First-principles data

When rhombohedral Cd3GeI8 (R-3m) (+1% (0001) biaxial strain) is calculated with vdW-DF-cx (remark: without LO-TO splitting), the highest optical phonon frequency at Γ is 157 1/cm.

When tetragonal Bi3S3O2 (I4/mmm) is calculated with r2SCAN+D3(BJ) (remark: without LO-TO splitting), the highest optical phonon frequency at Γ is 531 1/cm.

We ran DFT (PBEsol) on trigonal LaZrPd2Ge2 (P-3m1) (with the lattice vectors of LaZrNi2Ge2) (remark: without LO-TO splitting) and found that its highest optical phonon frequency at Γ is 285 1/cm.

When MnGa (Cmcm) (+2.4% shear strain between [100] and [010]) is calculated with DFT (PBEsol) (remark: without LO-TO splitting), the highest optical phonon frequency at Γ is 295 1/cm.

We ran DFT (r2SCAN) on FrLaS2 (P63/mmc) (remark: without LO-TO splitting) and found that its highest optical phonon frequency at Γ is 266 1/cm.

We ran HSE06+D3 on trigonal LaPtI (P-3m1) (+2.25% (0001) biaxial strain) (remark: without LO-TO splitting) and found that its highest optical phonon frequency at Γ is 164 1/cm.

When cubic MgRuCuSi (F-43m) is calculated with SevenNet-0 (machine-learned potential) (remark: without LO-TO splitting), the highest optical phonon frequency at Γ is 312 1/cm.

We ran hybrid DFT (HSE06) on orthorhombic GePb5C2 (Pmm2) (remark: without LO-TO splitting) and found that its highest optical phonon frequency at Γ is 554 1/cm.

When Ni7Al (I4/mmm) is calculated with hybrid DFT (HSE06) (remark: doubtful; without LO-TO splitting), the highest optical phonon frequency at Γ is 332 1/cm.

We ran DFT (r2SCAN) on orthorhombic ordered Ba0.5Ca0.5AgSn (Imm2) (-1.5% (100) biaxial strain) (remark: without LO-TO splitting) and found that its highest optical phonon frequency at Γ is 158 1/cm.

When MgAg2SnSe4 (I-42m) (-0.5% biaxial strain in the (100) plane) is calculated with DFT (PBEsol) (remark: without LO-TO splitting), the highest optical phonon frequency at Γ is 273 1/cm.

We ran DFT (r2SCAN) on orthorhombic Ti3SeS (Cmcm) (remark: without LO-TO splitting) and found that its highest optical phonon frequency at Γ is 367 1/cm.